compound & case & method & remark & lower limit of log10 of the uptake rate on H-terminated Si(110) over that on SiO2 (400 °C) & lower limit of log10 of the uptake rate on H-terminated Si(110) over that on SiO2 (500 °C) & lower limit of log10 of the uptake rate on H-terminated Si(110) over that on SiO2 (600 °C) & upper limit of log10 of the uptake rate on H-terminated Si(110) over that on SiO2 (400 °C) & upper limit of log10 of the uptake rate on H-terminated Si(110) over that on SiO2 (500 °C) & upper limit of log10 of the uptake rate on H-terminated Si(110) over that on SiO2 (600 °C) \\
\hline
Si(110), with one H on each top Si atom versus amorphous SiO2 with 4.1 OH per nm² & initial uptake of GeCl4 with no inhibitor, precursor at 10 Pa & transition-state theory on rev-vdW-DF2//r²SCAN+rVV10 (no better than guessing on published processes) & this method missed its lab check on sticking probabilities; first steps on ideal surfaces, not a film's selectivity; one patch of a glass that a learned potential made; the limits are for a further step that takes 1 s or no time; the reference surface relaxed to a lower form; the slab has a lower form; this approach missed its lab check on selectivity; uptake on SiO2 may be too high & -10.1 & -8.7 & -7.7 & -6.1 & -5.2 & -4.5 \\